r²SCAN+U gives ZnVF6 (space group P-1) a ρ of 3.88 g/cc and a decomposition energy ΔE$_{d}$ (compound minus competing phases) of -23 meV/atom.
PBE gives Ti$_{2}$ON (space group I4$_{1}$/amd, #141) a ρ of 5.34 g/cc, a decomposition energy ΔE$_{d}$ (compound minus competing phases) of 66 meV/atom, an atomization energy per atom of 6.79 eV atom⁻¹ and a Fermi-level density of states of 0.67 per eV per atom.
r2SCAN predicts that KAu$_{3}$Zn$_{2}$ (space group P6/mmm, #191) has a ρ of 10.22 g/cc, an atomization energy per atom of 2.63 eV atom⁻¹ and a Fermi-level density of states of 0.33 per eV per atom.
PBE gives KAuSe (space group Cmcm) a ρ of 5.38 g/cc, a decomposition energy ΔE$_{d}$ (compound minus competing phases) of -40 meV/atom and an atomization energy per atom of 2.93 eV atom⁻¹.
In the lab, NaOH (Cmcm) shows a density of 2.03 g/cm³ and a cohesive energy of 999.75 kJ/mol (enthalpy of atomisation at 298.15 K). r²SCAN+rVV10 gives NaOH (space group P2$_{1}$/c, #14) a ρ of 2.32 g/cc, a decomposition energy ΔE$_{d}$ (compound minus competing phases) of -141 meV/atom and an atomization energy per atom of 3.58 eV atom⁻¹.
r²SCAN+rVV10 predicts that Bi2CdO6 (space group P-31m) has a ρ of 7.94 g/cc and an atomization energy per atom of 3.51 eV atom⁻¹.
r2SCAN gives Rb2CuFeF6 (space group Fm-3m) a ρ of 4.67 g/cc, a decomposition energy ΔE$_{d}$ (compound minus competing phases) of 48 meV/atom and an atomization energy per atom of 4.09 eV atom⁻¹.
In the lab, GdNi (CrB type, Cmcm) shows a density of 8705 kg/m³ (polycrystal). PBE gives GdNi (space group Pm$\bar{3}$m, #221) a ρ of 9.03 g/cc, an atomization energy per atom of 4.56 eV atom⁻¹ and a Fermi-level density of states of 0.782 per eV per atom.
In experiments on NaAlH4 (I41/a), the density is 1.28 g/cm³ (tetragonal). PBE predicts that tetragonal NaAlH$_{4}$ has a ρ of 1.28 g/cc, a decomposition energy ΔE$_{d}$ (compound minus competing phases) of -18 meV/atom and an atomization energy per atom of 2.40 eV atom⁻¹.
r2SCAN predicts that Hf$_{3}$Co$_{2}$In$_{4}$ (space group P$\bar{6}$, #174) has a ρ of 10.99 g/cc, a decomposition energy ΔE$_{d}$ (compound minus competing phases) of 102 meV/atom, an atomization energy per atom of 4.46 eV atom⁻¹ and a Fermi-level density of states of 0.43 per eV per atom.
PBE predicts that SiB$_{2}$O$_{5}$ (space group C2, #5) has a ρ of 1.14 g/cc, a decomposition energy ΔE$_{d}$ (compound minus competing phases) of 10 meV/atom and an atomization energy per atom of 6.60 eV atom⁻¹.
r2SCAN gives V3SbH (space group Ama2) a ρ of 7.45 g/cc, a decomposition energy ΔE$_{d}$ (compound minus competing phases) of 29 meV/atom, an atomization energy per atom of 4.03 eV atom⁻¹ and a Fermi-level density of states of 0.54 per eV per atom.
r²SCAN+rVV10 predicts that Mn$_{2}$Hg$_{15}$S$_{3}$ (space group C2/m, #12) has a ρ of 11.55 g/cc, an atomization energy per atom of 1.58 eV atom⁻¹ and a Fermi-level density of states of 0.28 per eV per atom.
In experiments on TlNO2 (Pm-3m), the density is 5.7 g/cm³ (298 K). r2SCAN gives TlNO$_{2}$ (space group Amm2, #38) a ρ of 6.16 g/cc, a decomposition energy ΔE$_{d}$ (compound minus competing phases) of 152 meV/atom and an atomization energy per atom of 3.56 eV atom⁻¹.
PBE gives Re$_{2}$B$_{3}$ (space group P6$_{3}$/mmc, #194) a ρ of 13.76 g/cc, a decomposition energy ΔE$_{d}$ (compound minus competing phases) of 13 meV/atom, an atomization energy per atom of 7.27 eV atom⁻¹ and a Fermi-level density of states of 0.32 per eV per atom.
r²SCAN+rVV10 gives TlSe-type KInS2 (space group I4/mcm) a ρ of 3.64 g/cc, a decomposition energy ΔE$_{d}$ (compound minus competing phases) of 9 meV/atom and an atomization energy per atom of 3.58 eV atom⁻¹.
r²SCAN+D4 predicts that LiH2PO4·H2O (space group P1) has a ρ of 2.08 g/cc and a decomposition energy ΔE$_{d}$ (compound minus competing phases) of 37 meV/atom.
r²SCAN+rVV10 predicts that NpSI (space group Pmmn, #59) has a ρ of 6.05 g/cc, a decomposition energy ΔE$_{d}$ (compound minus competing phases) of 57 meV/atom and an atomization energy per atom of 4.90 eV atom⁻¹.
r²SCAN+U predicts that CaLa$_{2}$CoO$_{6}$ (space group R$\bar{3}$, #148) has a ρ of 6.13 g/cc and a decomposition energy ΔE$_{d}$ (compound minus competing phases) of 43 meV/atom.
r2SCAN predicts that Rb(HF)F·H$_{2}$O (space group Pc, #7) has a ρ of 2.82 g/cc, a decomposition energy ΔE$_{d}$ (compound minus competing phases) of 34 meV/atom and an atomization energy per atom of 3.56 eV atom⁻¹.
r2SCAN gives Sc$_{2}$NiIr$_{4}$PtB$_{2}$ (space group P4/mbm, #127) (NM calculation) a ρ of 14.20 g/cc, an atomization energy per atom of 6.62 eV atom⁻¹ and a Fermi-level density of states of 0.724 per eV per atom.
r²SCAN+rVV10 predicts that Cs$_{2}$TlFeF$_{6}$ (space group Fm$\bar{3}$m, #225) has a ρ of 5.56 g/cc, a decomposition energy ΔE$_{d}$ (compound minus competing phases) of -14 meV/atom and an atomization energy per atom of 4.17 eV atom⁻¹.
Experimentally, BaCrO4 (Pnma) has a density of 4.5 g/cm³ (288 K, printed as specific gravity). r2SCAN gives BaCrO4 (space group I41/a) a ρ of 4.48 g/cc, a decomposition energy ΔE$_{d}$ (compound minus competing phases) of 27 meV/atom and an atomization energy per atom of 5.37 eV atom⁻¹.
r2SCAN predicts that Rb$_{6}$K$_{3}$Rh$_{2}$O$_{9}$ (space group C2/m, #12) has a ρ of 4.05 g/cc, a decomposition energy ΔE$_{d}$ (compound minus competing phases) of 40 meV/atom and an atomization energy per atom of 3.41 eV atom⁻¹.